[HSE06 hybrid DFT] CrBi2S4Cl (space group C2/m, No. 12): theoretical E_gap = 2.0 eV
[r2SCAN meta-GGA] Sc2Se3 (scandium(III) selenide) (space group R-3, No. 148): theoretical E_gap = 1.3 eV [experimental value: Sc2Se3 (Fddd): band gap = 2.13 eV]
[r2SCAN meta-GGA] ZnCu3Li2 (space group P-3m1, No. 164): total magnetic moment per atom = 0.0 μB/atom
[r2SCAN+rVV10] CdSb2O4 (space group C2/m): E_form = -1.4 eV/atom
[a calculation of effective masses (r2SCAN on HSE06's structure, without spin-orbit coupling)] SnHfN2 (space group P4/nmm, No. 129): ⟨mh*⟩ (r²SCAN) = 0.22 m₀, m*_DOS,e = 0.57 m₀, electron effective mass in the lightest direction = 0.14 m₀, heaviest principal electron mass = 0.57 m₀, splitting between the lowest and next conduction bands at the conduction band minimum = 1.51 eV, hole density-of-states effective mass = 0.75 m₀
[r2SCAN meta-GGA] Al2Tc3Re3Th4 (space group P-6m2, No. 187): mass per unit volume = 12.92 g/cc, formation energy with respect to competing phases = 34 meV/atom, energy of cohesion = 6.28 eV/atom, total density of states (TDOS) at EF = 0.86 per eV per atom
[r2SCAN meta-GGA] NiCN2 (nickel carbodiimide) (space group P6_3/mmc, No. 194): maximum local magnetic moment = 1.48 Bohr magnetons, μ_0M_s = 0.00 T, energy of the lowest non-ferromagnetic order relative to the ferromagnetic state = -154 meV per magnetic atom
[r2SCAN+rVV10] InScZn2S4 (space group R-3m, No. 166): E_form = -1.2 eV/atom
[r2SCAN+rVV10, for the best-conducting or the mean polarisation] AlNaSi (space group P4/nmm, No. 129): ħω_p of the lowest plasmon (most conductive polarisation or polarisation average) = 13.77 eV
[r2SCAN meta-GGA] Ir2La2Br (space group P-6m2, No. 187): electrical resistivity due to phonon scattering at 300 K along the least resistive direction = 104.03 μΩ cm
[phonons alone in PBEsol, at 300 K] Ni3Sb (space group I4/mmm, No. 139): electron λ_mfp(300 K) = 6.2 nm
[r2SCAN+rVV10] PbRa2F6 (space group I4/mmm, No. 139): total magnetic moment per atom = 0.0 μB/atom
[HSE06 hybrid DFT] BaCN2 (space group R-3m): E_form = -0.8 eV/atom [experimental value: BaCN2 (phase not stated): formation enthalpy = -0.689 eV/atom (298 K)]
[r2SCAN+rVV10] Ti16SrBa15O48 (space group Cm, No. 8): E_form = -3.5 eV/atom
[r2SCAN meta-GGA] OsNb3 (space group Fm-3m, No. 225): r2SCAN square-wire resistivity ρ (w = 8 nm, T = 300 K) = 21.3 μΩ cm
[Boltzmann equation in r2SCAN, with Al's mass set to 103] AlRhB2O6 (space group R-3, No. 148), temperature: 300, grain: 20, mass of: Al, mass: 103.0: coherence fraction κC/(κP + κC) at 300 K from r2SCAN BTE calculations with one element's mass modified = 1 %, Γ_4ph/Γ_total of heat-carrying phonons at 300 K (r2SCAN, BTE, mass of one element changed) = 2 %, phonon MFP at 50% κL accumulation at 300 K from the r2SCAN BTE with the atomic mass of one element modified = 124.9 nm, mean LTC at 300 K and 20 nm grain size from BTE calculations with the r2SCAN meta-GGA after changing one element's atomic mass = 7.62 W/mK
[r2SCAN+U] MoLi3F6 (space group P2_1/c, No. 14): E_form = -3.0 eV/atom
[r2SCAN meta-GGA] NbP5O15 (space group C2, No. 5): total magnetic moment per atom = 0.0 μB/atom
[r2SCAN meta-GGA] RbNaMg2F6 (space group P4mm): volume = 13 Å^3/atom
[the Bethe-Salpeter equation (on r2SCAN's bands, from G0W0's gap)] GeO2 (space group R3), gap: G0W0: theoretical excitation energy of the lowest bright exciton (using the G0W0 quasiparticle gap) = 6.10 eV
[DFT (PBEsol)] Pd2As (space group C2/c, No. 15): E_form = -0.4 eV/atom
[r2SCAN+rVV10] Th3B2C3 (space group P2/m, No. 10): total magnetic moment per atom = 0.0 μB/atom
[r2SCAN meta-GGA] CuZr2S4 (space group Fd-3m): theoretical E_gap = 0.0 eV
[PBEsol, quasi-harmonic to first order] RuPrBN (space group P4/nmm, No. 129): average αL (PBEsol, 300–1000 K) = 8.9 ppm/K, mean linear thermal expansivity at 300 K calculated with the PBEsol functional = 7.8 ppm/K, average Grüneisen parameter at 300 K (PBEsol) = 1.78, αV BT (300 K, PBEsol) = 4.45 MPa/K